Calculated properties

ordered Ba$_{0.5}$Sr$_{2.5}$Au$_{2}$ (space group C2/m, #12); r²SCAN; distance between the nearest strontium and gold atoms 3.21 Å; distance between the nearest barium and gold atoms 3.39 Å
La3YTe6 (space group P21/c); r²SCAN+rVV10; mean atomic volume 35.8 Å³ per atom
C$_{9}$H$_{3}$BrOS$_{2}$ (space group P$\bar{1}$, #2); r²SCAN+rVV10; electron effective mass m* 10.00 m_0
TbCo3B2 (space group P6/mmm); r²SCAN; real part of the relative permittivity at 633 nm -0.12; imaginary part of the dielectric constant at a wavelength of 633 nm 22
Fe$_{4}$PdTi$_{5}$ (space group P4/mmm, #123); r²SCAN; magnetization M 0.00 Bohr magnetons per atom
Al$_{2}$BaIrZn (space group P4/mmm, #123); r²SCAN; DOS at E$_{F}$ 0.42 per eV per atom
(NH$_{4}$)$_{2}$Ni(SO$_{4}$)$_{2}$·6H$_{2}$O (space group P2$_{1}$/c, #14); r²SCAN+U+rVV10; absolute value of the nuclear quadrupole coupling constant of nickel 4.57 MHz; highest Ni NQR frequency 2.34 MHz; S-site V$_{zz}$ -1.23 ×10²¹ V/m²; η$_{Q}$(S) 0.26; absolute value of the nuclear quadrupole coupling constant of sulfur 2.07 MHz; highest S NQR frequency 1.05 MHz
Hf4RhAu (space group P4/mmm); r²SCAN; mean imaginary dielectric constant ε₂ due to interband transitions at wavelengths of 800 to 2500 nm 35
NbO$_{32}$Ti$_{15}$ (space group P$\bar{4}$m2, #115); r²SCAN+U; mean atomic volume 11.6 Å³ per atom
K$_{3}$Pu$_{2}$Se$_{6}$Zr (space group C2/m, #12); r²SCAN+rVV10; m(Pu) 5.00 μ_B; m(Zr) 0.27 μ_B
CLa$_{5}$S$_{4}$ (space group I4/m, #87); r²SCAN; distance between the nearest lanthanum and carbon atoms 2.69 Å; distance between the nearest lanthanum and sulfur atoms 2.91 Å
Al$_{2}$CuHf$_{6}$ (space group P$\bar{6}$2m, #189); r²SCAN; average Bader charge of Hf 0.75 e; average Bader charge of Cu -1.90 e; average Bader charge of Al -1.30 e